Computed values

r²SCAN run on clean Si(100)-p(2×2) buckled-dimer surface after addition of 6.8 HBr per nm², recoil ejection of H from the surface, kick along the outward normal to the H atom, which has 1 H-Si bond to the surface and lies 1.61 Å below the highest atom, 1.18 nm² cell at 0 K finished: interatomic distance in the H–Si bond to the surface before momentum transfer = 1.47 Å, net Bader charge of the kicked hydrogen atom prior to recoil = -0.59 e